DFT results

Crystal	Space group	Case	Method	Remark	Surface energy [J/m²]
Zn2Mo3O8	P63mc, No. 186	(10-12) surface plane	r²SCAN+U	may be polar	1.41
ordered La4Sn0.25Si2.75	P-4, No. 81	(1 1 2) surface plane	r2SCAN	-	0.99
Sr3Zn4Ge4	Immm, No. 71	(0 1 3) surface plane	r²SCAN+rVV10	-	1.00
Ag2Zn(CO3)2	R-3, No. 148	(0001) surface plane	r2SCAN	-	0.38
IrIn3	P42/mnm, No. 136	(0 0 1) surface plane	RPBE	-	0.51
Cu13Ge2	P-1, No. 2	(0 3 1) surface plane	r2SCAN	-	1.24
B2 ScRh	Pm-3m, No. 221	(1 1 0) surface plane	r²SCAN+rVV10	-	2.08
HfZn2Al	P4/mmm, No. 123	(2 2 1) surface plane	r2SCAN	-	1.96
Ti8CN2	C2/m, No. 12	(1 0 0) surface plane	r2SCAN	-	2.05
Y3Ni2Ga9	Immm	(010) surface, no spin	r2SCAN	-	1.26
SrTi2O5	Cmcm, No. 63	(0 1 0) surface plane	r2SCAN	-	0.68
GdPt4In	F-43m, No. 216	(1 1 0) surface plane	r2SCAN	-	1.41
ScZrNi2Sn2	R3m, No. 160	(01-18) surface plane, no spin	r2SCAN	-	1.67
K4P3	Cmcm, No. 63	(0 1 0) surface plane	r2SCAN	-	0.26
La3CuO	Cmcm, No. 63	(1 3 0) surface plane	r2SCAN	-	0.77
Tb2Au2Zn15	R-3m, No. 166	(11-20) surface plane	r2SCAN	-	1.24
Cu8Mg4Ge4NTe15	Cm, No. 8	(1 0 0) surface plane	r2SCAN	-	0.38
beta-Ca3Al2N4	-	(1 0 0) surface plane	r2SCAN	may be polar	1.68
CaMg8Hg7Zn16S32	P-42m	(110) surface	r2SCAN	-	0.49
Tc3Fe9Co	P1, No. 1	(0 1 -1) surface plane	r2SCAN	-	2.59
Y3CuO6	P-1, No. 2	(1 -1 0) surface plane	r²SCAN+U	-	0.96
La2ZrO5	Pnma	(101) surface	r2SCAN	-	0.88
Ag2HgSnTe4	I-4, No. 82	(1 2 3) surface plane	r²SCAN+rVV10	-	0.42
V5AlC2	Cmcm, No. 63	(1 3 0) surface plane	r2SCAN	-	2.43